Calculated properties

With DFT-HSE06, we obtain for a complex of S substituting for C and N in an interstitial position in 4H-CSi (4H polytype, charge 0, spin 1/2, on the hexagonal site of C, about C1 symmetry, nucleus: C with 4 Si at 1.84 to 1.90 Å, 1.88 Å from the atom with the most spin) (remark: this charge is never the stable one) a principal ¹³C hyperfine value (smallest in size) of 58.8 MHz, a principal ¹³C hyperfine value (middle in size) of 59.3 MHz, a principal ¹³C hyperfine value (largest in size) of 67.8 MHz and a core-polarization part of the isotropic ¹³C hyperfine coupling of -1.33 MHz.
With DFT-HSE06, we obtain for a complex of Be on a lattice site and Mg on a lattice site in diamond (C) (charge -1, spin 1/2, about Cs symmetry, nucleus: C with 4 C at 1.53 to 1.55 Å, 2.37 Å from the atom with the most spin) a principal ¹³C hyperfine value (smallest in size) of 21.3 MHz, a principal ¹³C hyperfine value (middle in size) of 21.7 MHz, a principal ¹³C hyperfine value (largest in size) of 34.4 MHz and a core-polarization part of the isotropic ¹³C hyperfine coupling of -4.17 MHz.